Simulation summary

Crystal  Space group  System  Method  Remark  Result  experiment
CoN2  P-3m1  -  rev-vdW-DF2  -  min. optical phonon freq. at Γ (imag. as negative) -253.2 cm⁻¹  -
monoclinic TiPtSi2  P21/m, #11  -  DFT-PBE  -  average volume per atom 15.8 A^3/atom  -
rhombohedral Ba3W2O8  R-3m, #166  -  DFT-r2SCAN  doubtful: it includes the strain energy of another functional's geometry  ΔEf -2.62 eV/atom  -
rhombohedral ordered InP0.25As0.25Sb0.5  R3m, #160  (0001) biaxial strain, ε = -1.5%  PBE+D3(BJ)  doubtful  electronic DOS in a window of about ±0.2 eV centered on the Fermi energy 0.051 states/eV per atom  -
monoclinic manganese phosphorus trisulfide (MnPS3)  C2/m, #12  -  rev-vdW-DF2  -  average volume per atom 19.9 A^3/atom  -
SnSc2Te4  R-3m  -  rVV10  doubtful  electron effective mass m* 1.31 m0  -
CuAu-ordered Al0.5Ga0.5As  -  -  mBJ  -  calculated min. direct gap 1.761 eV  -
Ag4Cu3Al  Pmm2  +3% biaxial strain in the (100) plane, other dimensions held  DFT-r2SCAN  doubtful  strain energy per atom 18.91 meV per atom  -
CdIn  P-6m2  -  rev-vdW-DF2  -  N(EF) 0.471 states/eV per atom; mean carrier speed at the Fermi energy 12.43 10⁵ m/s; total energy with respect to the Cmmm structure 15.73 meV per atom  -
cubic ordered Hf0.75Zr0.25O2  P-43m, #215  -  DFT-PBE  doubtful  hole eff. mass (directional harmonic avg.) 2.198 m0  -
tetragonal SrNi2Ge2  I4/mmm, #139  P = 6 GPa  SevenNet-0 (machine-learned potential)  -  average volume per atom 16.8 A^3/atom  -
orthorhombic ordered Cd0.5Zn0.5F2  Cmmm, #65  -  GW (G₀W₀@PBE)  -  calculated electronic band gap 6.04 eV  -
CoCu  P-3m1  -  MACE-MPA-0 (machine-learned potential)  -  C44 49.01 GPa; Hill-averaged Poisson ratio 0.325; longitudinal wave speed cL in a polycrystal 5.217 km s⁻¹; S-wave velocity of the polycrystalline material 2.658 km s⁻¹; θD^el 393.9 K  -
tetragonal LiCa2InO4  P4/mmm, #123  -  PW91  -  electronic DOS in a window of about ±0.2 eV centered on the Fermi energy 0.139 states/eV per atom  -
orthorhombic ordered Sn0.25Ge0.75O2  Cmmm, #65  +2.4% uniaxial deformation along [010]  revPBE+D3(BJ)  -  calculated electronic band gap 0.95 eV  -
M'-yttrium tantalate  P2/c, #13  (100) biaxial strain, ε∥ = +1%, ε⊥ = 0  TPSS  -  hole eff. mass (directional harmonic avg.) 1.931 m0  -
cubic Sr2MnCoO6  Fm-3m, #225  -0.8% uniaxial deformation along [110]  DFT-PBE  -  calculated density 5.641 g/cm^3; mean nearest-neighbour distance 2.073 Å; shortest O–neighbor distance in the first coordination shell 1.914 Å; maximum first-shell bond length around oxygen 1.937 Å; mean transverse strain ε_trans 0.189 %  -
monoclinic ordered Sn0.5Si1.5GeC  Pm, #6  shear strain of +2.4% between the [001] and [010] directions  DFT-PBEsol  -  strain energy per atom 1.490 meV per atom; shear stress 1.277 GPa  -
orthorhombic WMo2ReS8  Imm2, #44  (010) biaxial strain, ε = +1.6%  GFN1-xTB (tight binding)  doubtful: it relaxed to a cell whose proportions differ from the given one's by over 8%  electronic DOS in a window of about ±0.4 eV centered on the Fermi energy 0.232 states/eV per atom; strain energy per atom 4.880 meV per atom; avg. in-plane stress (+ = tension) 2.807 GPa  -
SiSn  F-43m  -  PBE0@PBE  -  calculated min. direct gap 1.947 eV  -
hexagonal CrTi6C4Al  P-6m2, #187  -  DFT-r2SCAN  -  electronic DOS in a window of about ±0.4 eV centered on the Fermi energy 0.386 states/eV per atom; spin polarization near EF 6.96 %; maximum atom-resolved spin moment 3.283 μB  -
h-MgO  P63/mmc  +2.25% uniaxial strain along [0001], other dimensions held  GW (G₀W₀@PBE)  -  calculated min. direct gap 5.257 eV  unstrained MgO (magnesia, Fm-3m): band gap = 7.8 eV
tetragonal CoNi  P4/mmm, #123  (001) biaxial strain, ε = +0.75%  MACE-MPA-0 (machine-learned potential)  -  average volume per atom 11.0 A^3/atom  -
Sc4GeO8  C2/m  -  MACE-MPA-0 (machine-learned potential)  -  ΔEf -3.17 eV/atom  -